Relaxed structures from a DFT study of interstitial O at the Ga core of the 90° Shockley partial in GaAs (F-43m)

They can include metastable forms and reference structures, such as a clean host or a free molecule. Learned potentials proposed many of the starting structures, and made any amorphous part.

The defect in the dipole's cell (As288Ga288O, charge +2), relaxed in r2SCAN:
577
Lattice="19.6274 -19.6999 0.0151 21.968 19.6999 -0.0305 0 0 16.0337" pbc="T T T"
Ga 22.71 -15.99 0.011
As 15.677 -13.529 0.009
Ga 17.996 -12.707 0.01
As 10.981 -10.258 0.022
As 17.967 -10.248 0.008
Ga 20.286 -9.433 0.006
As 20.325 -6.975 0.005
As 27.201 -6.995 -0.001
Ga 8.572 -6.181 0.019
Ga 22.642 -6.154 0.001
Ga 29.504 -6.204 0.019
Ga 15.705 -6.149 0.003
As 8.475 -3.731 0.023
As 15.845 -3.689 0
As 22.767 -3.694 -0.001
As 29.561 -3.748 0.011
Ga 3.804 -2.874 0.01
Ga 18.208 -2.867 -0.002
As 3.471 -0.415 0.038
As 18.559 -0.423 -0.005
As 35.444 2.826 0
As 7.627 2.943 0
As 21.159 2.871 -0.007
Ga 23.489 3.705 -0.009
Ga 37.752 3.714 -0.016
Ga 16.724 3.799 -0.001
As 30.604 6.1 0.029
As 16.744 6.22 0.003
As 23.589 6.158 -0.004
Ga 12.15 6.997 -0.008
Ga 19.037 7.012 -0.003
Ga 25.916 6.965 0
Ga 32.939 6.952 -0.001
As 12.138 9.421 -0.004
As 25.942 9.424 -0.003
As 19.036 9.452 0.001
Ga 14.436 10.212 0.029
Ga 28.265 10.234 0.009
Ga 21.332 10.271 -0.007
As 21.282 12.724 -0.013
As 28.225 12.695 -0.006
Ga 16.688 13.465 -0.01
Ga 23.583 13.542 -0.015
As 23.469 15.999 -0.028
Ga 18.844 16.798 -0.024
Ga 7.72 0.495 0.077
Ga 30.59 3.615 0.083
As 14.404 12.647 0.069
Ga 31.87 -3.02 0.214
As 32.427 -0.63 0.721
Ga 11.286 0.556 1.45
As 34.719 -0.618 1.736
As 12.242 -3.609 1.897
As 28.792 -0.48 1.948
Ga 24.34 0.423 1.932
As 10.972 2.95 1.942
As 16.978 -16.814 2.007
Ga 19.279 -15.982 2.011
As 19.167 -13.531 2.01
As 26.038 -13.49 1.998
Ga 14.47 -12.745 2.017
Ga 21.469 -12.711 2.009
As 14.466 -10.262 2.015
As 21.437 -10.258 2.006
As 28.304 -10.243 2
Ga 30.617 -9.502 2.008
Ga 9.815 -9.41 2.033
Ga 16.8 -9.435 2.016
Ga 23.738 -9.433 2.007
As 30.606 -7.079 2.01
As 16.842 -6.965 2.021
As 23.769 -6.983 2.004
As 9.821 -6.919 2.02
Ga 19.18 -6.154 2.011
Ga 26.074 -6.178 2.001
Ga 12.175 -6.091 1.963
As 5.007 -3.683 2.025
As 19.311 -3.693 2.016
As 26.167 -3.723 1.997
Ga 35.103 -3.037 2.005
Ga 21.651 -2.861 2.001
Ga 28.471 -2.936 2.012
Ga 14.675 -2.815 1.965
As 15.153 -0.381 2.012
As 21.986 -0.414 1.984
Ga 17.482 0.42 2.006
Ga 39.271 0.433 1.956
As 4.223 2.877 2
As 17.741 2.874 2.005
As 24.646 2.868 1.986
Ga 34.154 3.572 2.006
Ga 20.047 3.701 2.003
Ga 27.017 3.664 1.996
Ga 6.465 3.778 1.987
Ga 13.245 3.79 1.986
As 27.092 6.132 1.999
As 34.102 6.072 1.994
As 13.277 6.216 2.004
As 20.14 6.156 2.003
Ga 29.438 6.933 2.04
Ga 8.693 7.036 1.973
Ga 15.584 6.983 2.01
Ga 22.448 6.985 2.002
As 15.583 9.417 2.027
As 22.475 9.443 2
As 29.461 9.42 2.014
Ga 17.875 10.24 2.007
Ga 24.788 10.263 2
As 17.83 12.686 2.005
As 24.754 12.725 1.994
Ga 20.115 13.522 1.994
Ga 27.069 13.553 2.001
As 20 15.976 1.979
Ga 22.278 16.815 1.974
As 21.963 19.274 1.96
Ga 32.891 -6.302 2.116
Ga 7.32 -2.81 2.055
Ga 4.586 0.428 2.074
As 31.711 2.768 2.136
As 32.853 -3.873 2.238
As 6.949 -0.349 2.208
Ga 31.035 0.394 2.452
As 11.801 -0.39 3.69
Ga 11.175 -2.783 3.941
As 38.07 -0.43 3.899
Ga 27.649 0.401 3.903
Ga 35.686 0.415 3.871
As 20.428 -16.822 4.015
Ga 22.713 -15.985 4.02
As 15.674 -13.539 4.017
As 22.611 -13.539 4.015
Ga 17.995 -12.715 4.013
Ga 24.897 -12.709 4.015
As 10.982 -10.27 4.029
As 17.97 -10.257 4.014
As 24.862 -10.269 4.012
Ga 27.155 -9.47 4.008
Ga 13.304 -9.397 4.014
Ga 20.288 -9.439 4.011
As 20.327 -6.983 4.011
As 27.157 -7.042 4.009
As 13.323 -6.907 4.002
Ga 29.467 -6.334 4.013
Ga 22.642 -6.158 4.008
Ga 15.677 -6.107 4.017
Ga 8.665 -6.017 4.025
As 29.461 -3.921 4
As 36.233 -3.77 4.028
As 22.762 -3.703 4.003
As 15.771 -3.634 4.021
As 8.685 -3.499 4.023
Ga 3.765 -2.887 4.016
Ga 25.078 -2.883 3.999
Ga 18.16 -2.848 4.011
As 3.399 -0.433 4.013
As 25.351 -0.43 3.973
Ga 1.092 0.423 3.989
Ga 14.077 0.441 4.042
Ga 20.868 0.422 4.008
As 28.154 2.823 4.023
As 14.312 2.89 3.98
As 21.166 2.87 4.004
As 35.415 2.857 3.993
As 7.576 3.004 3.992
Ga 16.614 3.698 4.003
Ga 23.499 3.7 3.995
Ga 37.75 3.703 3.975
Ga 9.851 3.829 3.962
As 16.692 6.146 4.013
As 9.849 6.249 3.958
As 23.603 6.161 4
Ga 32.941 6.937 4.009
Ga 12.147 7.017 4.004
Ga 18.994 6.965 4.004
Ga 25.932 6.982 4
As 12.134 9.441 4.01
As 19.014 9.414 4.006
As 25.97 9.452 3.999
Ga 14.443 10.195 4.038
Ga 21.311 10.248 4.003
Ga 28.3 10.289 4.009
As 21.267 12.702 3.998
As 28.301 12.776 3.997
Ga 16.687 13.48 4.017
Ga 23.565 13.524 3.994
As 23.442 15.979 3.982
Ga 18.846 16.817 3.975
As 18.505 -0.403 4.051
Ga 30.573 3.606 4.131
As 30.599 6.091 4.072
As 14.422 12.622 4.078
Ga 31.669 -3.046 4.242
Ga 8.062 0.614 4.266
As 31.156 -0.643 4.769
Ga 10.307 0.604 5.337
As 28.856 -0.628 5.76
As 34.776 -0.482 5.921
Ga 39.223 0.42 5.919
As 10.947 2.923 5.919
As 21.939 19.277 5.948
As 16.952 -16.823 6.014
Ga 19.26 -15.991 6.016
As 19.155 -13.538 6.021
As 26.043 -13.498 6.026
Ga 14.506 -12.698 6.023
Ga 21.46 -12.718 6.019
As 21.429 -10.266 6.019
As 28.309 -10.255 6.009
As 14.482 -10.228 6.018
Ga 30.613 -9.485 6.03
Ga 9.816 -9.402 6.029
Ga 16.812 -9.418 6.015
Ga 23.73 -9.445 6.016
As 30.604 -7.057 6.038
As 16.849 -6.956 6.009
As 23.756 -6.998 6.015
As 9.825 -6.908 6.026
Ga 26.061 -6.211 6.018
Ga 12.168 -6.057 6.022
Ga 19.185 -6.15 6.011
As 26.13 -3.765 6.012
As 4.989 -3.709 6.007
As 19.312 -3.693 6.005
As 12.221 -3.565 6.034
Ga 28.427 -3.032 5.985
Ga 21.651 -2.864 6.005
Ga 35.076 -2.946 6.015
Ga 7.291 -2.822 6.004
As 6.729 -0.408 6.044
As 21.977 -0.418 6.008
Ga 4.45 0.423 6.026
Ga 24.303 0.434 5.992
As 4.226 2.882 6.006
As 17.708 2.865 6.013
As 24.627 2.877 6.007
Ga 13.235 3.727 5.986
Ga 20.028 3.689 6.004
Ga 26.983 3.694 6
Ga 34.235 3.689 6.036
Ga 6.483 3.768 6.011
As 20.129 6.146 6.008
As 13.263 6.168 5.996
As 27.082 6.154 6.012
As 34.156 6.152 6.011
Ga 8.705 7.014 5.976
Ga 15.564 6.962 6.02
Ga 22.442 6.973 6.003
Ga 29.424 6.965 6.047
As 15.576 9.4 6.039
As 22.47 9.43 6.005
As 29.457 9.443 6.02
Ga 17.871 10.219 6.011
Ga 24.784 10.249 6.003
As 17.835 12.663 6.009
As 24.746 12.709 5.996
Ga 20.111 13.523 5.999
Ga 27.06 13.534 5.994
As 19.994 15.981 5.985
Ga 22.272 16.819 5.984
Ga 32.899 -6.293 6.092
Ga 14.637 -2.785 6.054
Ga 17.334 0.423 6.064
As 31.911 2.821 6.149
As 32.866 -3.86 6.171
As 14.935 -0.335 6.183
Ga 32.551 0.439 6.457
As 10.197 -0.372 7.673
Ga 10.809 -2.768 7.942
As 25.518 -0.427 7.925
Ga 27.909 0.415 7.891
Ga 35.921 0.389 7.88
Ga 9.871 3.791 7.924
As 20.423 -16.823 8.021
Ga 22.71 -15.987 8.016
As 15.676 -13.529 8.028
As 22.619 -13.535 8.023
Ga 17.995 -12.706 8.025
Ga 24.902 -12.681 8.018
As 10.981 -10.251 8.038
As 17.967 -10.247 8.022
As 24.879 -10.241 8.022
Ga 27.186 -9.452 8.021
Ga 13.308 -9.403 8.026
Ga 20.285 -9.433 8.021
As 20.324 -6.976 8.018
As 27.203 -7.003 8.024
As 13.344 -6.921 8.015
Ga 22.641 -6.154 8.017
Ga 29.504 -6.207 8.036
Ga 8.593 -6.132 8.029
Ga 15.699 -6.136 8.019
As 29.561 -3.75 8.028
As 36.222 -3.798 8.002
As 8.502 -3.67 8.018
As 15.825 -3.679 8.013
As 22.767 -3.696 8.01
Ga 3.792 -2.887 8.018
Ga 18.189 -2.866 8.016
Ga 25.088 -2.867 8.007
As 3.39 -0.435 8.035
As 18.527 -0.422 8.015
As 38.214 -0.44 7.96
Ga 1.058 0.418 8.012
Ga 7.901 0.427 7.988
Ga 20.856 0.422 7.997
As 35.442 2.825 8.018
As 7.633 2.89 7.986
As 21.15 2.869 8.012
As 28.194 2.854 7.979
As 14.36 2.994 8.017
Ga 16.651 3.747 8.016
Ga 23.483 3.705 8.008
Ga 37.75 3.714 8.002
As 30.606 6.103 8.045
As 9.846 6.214 7.971
As 16.713 6.181 8.024
As 23.588 6.159 8.012
Ga 12.146 6.988 7.995
Ga 19.01 6.987 8.014
Ga 25.918 6.97 8.016
Ga 32.941 6.957 8.015
As 12.135 9.414 8.006
As 19.023 9.433 8.018
As 25.949 9.431 8.012
Ga 14.433 10.206 8.043
Ga 21.32 10.257 8.008
Ga 28.273 10.251 8.024
As 21.273 12.712 8.004
As 28.244 12.716 8.007
Ga 16.685 13.462 8.006
Ga 23.574 13.531 8
As 23.458 15.987 7.989
Ga 18.841 16.796 7.993
Ga 30.592 3.618 8.099
As 14.402 12.642 8.085
Ga 31.87 -3.021 8.23
Ga 13.914 0.607 8.292
As 32.427 -0.631 8.737
Ga 11.654 0.657 9.355
As 34.718 -0.62 9.755
As 12.218 -3.509 9.923
Ga 24.355 0.425 9.934
As 10.998 2.961 9.905
As 16.976 -16.816 10.024
Ga 19.276 -15.98 10.025
As 19.165 -13.529 10.026
As 26.049 -13.51 10.012
Ga 14.468 -12.741 10.033
Ga 21.467 -12.709 10.022
As 14.464 -10.256 10.03
As 21.436 -10.257 10.023
As 28.313 -10.285 10.022
Ga 30.614 -9.509 10.02
Ga 9.819 -9.393 10.046
Ga 16.8 -9.435 10.029
Ga 23.738 -9.432 10.024
As 30.603 -7.085 10.026
As 16.842 -6.969 10.03
As 23.768 -6.982 10.021
As 9.829 -6.896 10.031
Ga 19.18 -6.158 10.024
Ga 26.074 -6.179 10.019
Ga 12.168 -6.016 9.989
As 4.999 -3.702 10.036
As 19.314 -3.699 10.022
As 26.167 -3.723 10.013
Ga 35.101 -3.039 10.022
Ga 21.654 -2.862 10.012
Ga 28.471 -2.937 10.028
Ga 14.676 -2.813 9.999
As 28.792 -0.48 9.962
As 6.891 -0.431 10.026
As 22.008 -0.417 9.974
Ga 4.515 0.426 10.018
Ga 17.502 0.422 10.049
Ga 39.256 0.431 9.982
As 4.232 2.879 10.008
As 17.724 2.873 10.022
As 24.652 2.871 9.998
Ga 34.153 3.573 10.023
Ga 20.034 3.7 10.018
Ga 27.022 3.669 10.01
Ga 6.488 3.756 9.954
Ga 13.246 3.845 9.999
As 27.096 6.137 10.014
As 34.101 6.074 10.01
As 20.135 6.152 10.018
As 13.281 6.254 10.021
Ga 8.719 6.979 9.992
Ga 15.589 6.994 10.029
Ga 22.443 6.983 10.017
As 15.585 9.424 10.042
As 22.471 9.439 10.015
As 29.466 9.43 10.029
Ga 17.876 10.242 10.024
Ga 24.785 10.258 10.015
As 17.829 12.687 10.022
As 24.749 12.717 10.008
Ga 20.113 13.521 10.01
Ga 27.065 13.538 10.013
As 19.997 15.974 9.997
Ga 22.274 16.812 9.991
As 21.942 19.269 9.989
Ga 32.888 -6.306 10.131
Ga 7.328 -2.887 10.07
As 15.198 -0.403 10.081
Ga 29.442 6.941 10.055
As 31.711 2.769 10.152
As 32.851 -3.876 10.255
Ga 31.034 0.394 10.468
As 38.066 -0.432 11.925
Ga 27.651 0.402 11.917
Ga 35.683 0.414 11.892
As 20.432 -16.821 12.028
Ga 22.715 -15.982 12.027
As 15.673 -13.54 12.031
As 22.611 -13.538 12.028
Ga 17.994 -12.715 12.029
Ga 24.899 -12.716 12.022
As 10.982 -10.265 12.042
As 17.969 -10.257 12.029
As 24.865 -10.274 12.025
Ga 27.162 -9.483 12.018
Ga 13.301 -9.385 12.026
Ga 20.287 -9.44 12.027
As 27.158 -7.051 12.023
As 20.327 -6.984 12.025
As 13.321 -6.89 12.011
Ga 29.466 -6.338 12.029
Ga 22.641 -6.156 12.023
Ga 15.686 -6.124 12.031
Ga 8.669 -6.028 12.042
As 29.459 -3.924 12.017
As 36.231 -3.771 12.045
As 15.791 -3.661 12.031
As 22.764 -3.701 12.016
As 8.707 -3.512 12.04
Ga 3.771 -2.899 12.028
Ga 18.18 -2.861 12.025
Ga 25.079 -2.878 12.013
Ga 11.191 -2.67 12.005
As 3.41 -0.44 12.008
As 18.613 -0.424 12.031
As 25.354 -0.425 11.985
As 11.579 -0.228 11.953
Ga 1.094 0.424 12.001
Ga 14.006 0.416 12.033
Ga 20.939 0.423 12.008
As 28.156 2.825 12.038
As 14.293 2.887 11.993
As 21.18 2.874 12.011
As 35.414 2.857 12.01
As 7.607 3.026 12.015
Ga 9.949 3.704 11.969
Ga 16.601 3.693 12.022
Ga 23.508 3.705 12.006
Ga 37.749 3.702 11.991
As 16.693 6.145 12.029
As 9.86 6.158 11.994
As 23.607 6.164 12.013
Ga 32.941 6.941 12.023
Ga 12.136 7.017 12.021
Ga 18.995 6.965 12.021
Ga 25.936 6.984 12.016
As 12.124 9.44 12.028
As 19.015 9.415 12.022
As 25.972 9.453 12.015
Ga 21.313 10.248 12.019
Ga 28.302 10.288 12.026
As 21.267 12.703 12.014
As 28.301 12.774 12.013
Ga 16.685 13.479 12.033
Ga 23.567 13.522 12.009
As 23.444 15.978 11.998
Ga 18.844 16.817 11.993
Ga 7.513 0.648 12.059
Ga 30.574 3.608 12.147
As 30.6 6.094 12.087
Ga 14.438 10.192 12.054
As 14.418 12.62 12.094
Ga 31.667 -3.048 12.258
As 31.154 -0.643 12.785
As 28.853 -0.628 13.777
As 34.773 -0.483 13.94
Ga 39.235 0.422 13.938
As 16.955 -16.823 14.029
Ga 19.264 -15.992 14.031
As 19.156 -13.538 14.036
As 26.044 -13.494 14.037
Ga 14.506 -12.701 14.035
Ga 21.46 -12.719 14.036
As 21.428 -10.266 14.034
As 28.312 -10.268 14.02
As 14.483 -10.232 14.024
Ga 9.819 -9.407 14.046
Ga 16.815 -9.425 14.033
Ga 23.729 -9.444 14.027
As 16.854 -6.965 14.027
As 23.755 -6.996 14.029
As 9.827 -6.913 14.046
Ga 19.189 -6.155 14.029
Ga 26.06 -6.208 14.028
Ga 12.175 -6.059 14.042
As 26.128 -3.762 14.026
As 4.991 -3.711 14.028
As 19.324 -3.699 14.023
Ga 28.426 -3.031 14.001
Ga 7.318 -2.898 14.01
Ga 21.662 -2.863 14.023
Ga 35.075 -2.946 14.032
As 15.156 -0.383 14.028
As 22.002 -0.417 14.03
Ga 4.463 0.428 14.012
Ga 17.492 0.426 14.012
Ga 24.32 0.436 14.013
As 4.226 2.884 14.018
As 17.739 2.879 14.019
As 24.632 2.88 14.022
As 11.009 2.997 14.039
Ga 20.051 3.7 14.013
Ga 26.986 3.694 14.016
Ga 13.292 3.807 14.004
As 13.285 6.227 14.015
As 20.142 6.156 14.023
As 27.083 6.155 14.028
As 34.155 6.151 14.026
Ga 8.714 6.997 13.989
Ga 15.59 6.992 14.033
Ga 22.452 6.979 14.018
As 22.475 9.436 14.021
As 29.458 9.441 14.038
Ga 17.882 10.233 14.026
Ga 24.788 10.251 14.019
As 17.841 12.674 14.025
As 24.747 12.712 14.012
Ga 20.117 13.531 14.016
Ga 27.062 13.527 14.01
As 20.001 15.987 14.002
Ga 22.28 16.823 14.001
As 21.961 19.282 13.971
Ga 30.612 -9.485 14.051
As 30.603 -7.058 14.057
Ga 32.898 -6.294 14.109
As 12.237 -3.559 14.057
Ga 14.679 -2.814 14.066
As 6.796 -0.438 14.061
Ga 34.234 3.689 14.052
Ga 6.476 3.776 14.057
Ga 29.425 6.964 14.064
As 15.587 9.423 14.056
As 32.864 -3.861 14.188
As 31.91 2.821 14.166
Ga 11.276 0.603 14.35
Ga 32.548 0.44 14.474
As 9.876 -0.583 15.906
Ga 27.907 0.414 15.913
Ga 35.924 0.391 15.894
O 12.476 0.498 15.932
As 20.426 -16.825 16.035
As 22.619 -13.537 16.038
Ga 24.898 -12.676 16.037
As 24.877 -10.237 16.033
Ga 13.313 -9.425 16.036
Ga 27.182 -9.441 16.024
As 13.355 -6.951 16.019
As 36.225 -3.795 16.019
Ga 10.806 -2.905 15.999
Ga 25.088 -2.867 16.025
As 25.515 -0.426 15.954
As 38.219 -0.438 15.975
Ga 1.11 0.42 16.025
Ga 20.879 0.424 16.02
Ga 14.31 0.68 16.025
As 28.191 2.852 15.998
As 14.439 3.083 16.022
Ga 9.882 3.836 16.015
As 9.84 6.248 16.009
